## GaN with dual cation substitution by Mg (16.7%) and Ti (16.7%) in the layered-hexagonal (h-BN-type) phase, layers held planar, stress-free, one quasi-random Ga32Mg8Ti8N48 cell
r2SCAN+rVV10 results
effective coordination number (ECN) of Ga: 4.0
average bond distance of Ga to its bonded neighbors: 1.978 Å
effective coordination number (ECN) of Mg: 4.6
average bond distance of Mg to its bonded neighbors: 2.097 Å
effective coordination number (ECN) of Ti: 4.2
average bond distance of Ti to its bonded neighbors: 1.973 Å

## tetragonal (P42/nmc) Hf0.5Zr0.5O2 with Ga on 12.5% of the cation sites and compensating vacancies on 3.12% of the O sites, clamped to the polar phase's (111) plane at 0% biaxial strain, in its own lowest orientation, one quasi-random Hf14Zr14Ga4O62 cell
r2SCAN+rVV10 results
remark: the tetragonal cell is distorted, and is tetragonal only on average
effective coordination number (ECN) of Ga: 4.3
average bond distance of Ga to its bonded neighbors: 1.903 Å
effective coordination number (ECN) of Hf: 6.4
average bond distance of Hf to its bonded neighbors: 2.123 Å
effective coordination number (ECN) of Zr: 6.7
average bond distance of Zr to its bonded neighbors: 2.154 Å

## rs-GaN with 41.7 cation% Er, stress-free, one quasi-random Ga28Er20N48 cell
r2SCAN+rVV10 results
effective coordination number (ECN) of Ga: 4.5
average bond distance of Ga to its bonded neighbors: 2.076 Å
effective coordination number (ECN) of Er: 5.7
average bond distance of Er to its bonded neighbors: 2.343 Å
effective coordination number (ECN) of N: 4.5
average bond distance of N to its bonded neighbors: 2.157 Å

## wurtzite-structure GaN with 25% of its cation sites occupied by In, stress-free, one quasi-random Ga36In12N48 cell
r2SCAN+rVV10 results
effective coordination number (ECN) of Ga: 4.0
average bond distance of Ga to its bonded neighbors: 1.956 Å
effective coordination number (ECN) of In: 4.0
average bond distance of In to its bonded neighbors: 2.127 Å
effective coordination number (ECN) of N: 3.8
average bond distance of N to its bonded neighbors: 1.984 Å

## rs-Al0.83Sc0.17N with 33.3 cation% Ga, stress-free, one quasi-random Al24Ga16Sc8N48 cell
r2SCAN+rVV10 results
effective coordination number (ECN) of Ga: 5.9
average bond distance of Ga to its bonded neighbors: 2.101 Å
effective coordination number (ECN) of Sc: 5.9
average bond distance of Sc to its bonded neighbors: 2.162 Å
effective coordination number (ECN) of Al: 5.9
average bond distance of Al to its bonded neighbors: 2.054 Å

## wurtzite GaN with Nd on 16.7% of the cation sites, stress-free, one quasi-random Ga40Nd8N48 cell
r2SCAN+rVV10 results
effective coordination number (ECN) of Ga: 4.0
average bond distance of Ga to its bonded neighbors: 1.963 Å
effective coordination number (ECN) of Nd: 4.0
average bond distance of Nd to its bonded neighbors: 2.301 Å
effective coordination number (ECN) of N: 3.6
average bond distance of N to its bonded neighbors: 1.979 Å

## wurtzite GaN with Be on 16.7% of the cation sites and Zr on 16.7% of the cation sites, stress-free, one quasi-random Ga32Be8Zr8N48 cell
r2SCAN+rVV10 results
effective coordination number (ECN) of Ga: 4.0
average bond distance of Ga to its bonded neighbors: 1.949 Å
effective coordination number (ECN) of Be: 3.8
average bond distance of Be to its bonded neighbors: 1.814 Å
effective coordination number (ECN) of Zr: 4.0
average bond distance of Zr to its bonded neighbors: 2.064 Å

## layered hexagonal (held flat) GaN with Er on 4.17% of the cation sites, stress-free, one quasi-random Ga46Er2N48 cell
r2SCAN+rVV10 results
effective coordination number (ECN) of Ga: 3.5
average bond distance of Ga to its bonded neighbors: 1.944 Å
effective coordination number (ECN) of Er: 4.5
average bond distance of Er to its bonded neighbors: 2.198 Å
effective coordination number (ECN) of N: 3.5
average bond distance of N to its bonded neighbors: 1.949 Å

## rock salt Ga0.75Sc0.25N with La on 2.08% of the cation sites, stress-free, one quasi-random Ga35Sc12LaN48 cell
r2SCAN+rVV10 results
effective coordination number (ECN) of Ga: 5.8
average bond distance of Ga to its bonded neighbors: 2.127 Å
effective coordination number (ECN) of Sc: 5.9
average bond distance of Sc to its bonded neighbors: 2.198 Å
effective coordination number (ECN) of La: 5.9
average bond distance of La to its bonded neighbors: 2.356 Å

## magnesium and titanium co-doped GaN, rocksalt phase, at 25% and 25% of the cation sites, respectively, stress-free, one quasi-random Ga24Mg12Ti12N48 cell
r2SCAN+rVV10 results
effective coordination number (ECN) of Ga: 5.9
average bond distance of Ga to its bonded neighbors: 2.109 Å
effective coordination number (ECN) of Ti: 5.7
average bond distance of Ti to its bonded neighbors: 2.069 Å
effective coordination number (ECN) of Mg: 6.0
average bond distance of Mg to its bonded neighbors: 2.176 Å

## Sc-doped zinc-blende GaN (41.7% of cations replaced), stress-free, one quasi-random Ga28Sc20N48 cell
r2SCAN+rVV10 results
effective coordination number (ECN) of Ga: 4.0
average bond distance of Ga to its bonded neighbors: 1.967 Å
effective coordination number (ECN) of Sc: 4.0
average bond distance of Sc to its bonded neighbors: 2.078 Å
effective coordination number (ECN) of N: 3.9
average bond distance of N to its bonded neighbors: 2.005 Å

## tetragonal (P42/nmc) phase of Hf0.5Zr0.5O2 with cation-site Ga on 6.25% of cation sites and anion-site F on 3.12% of anion sites, stress-free, one quasi-random Hf15Zr15Ga2O62F2 cell
r2SCAN+rVV10 results
remark: the tetragonal cell is distorted, and is tetragonal only on average
effective coordination number (ECN) of Ga: 4.4
average bond distance of Ga to its bonded neighbors: 1.895 Å
effective coordination number (ECN) of Hf: 6.4
average bond distance of Hf to its bonded neighbors: 2.123 Å
effective coordination number (ECN) of Zr: 6.6
average bond distance of Zr to its bonded neighbors: 2.144 Å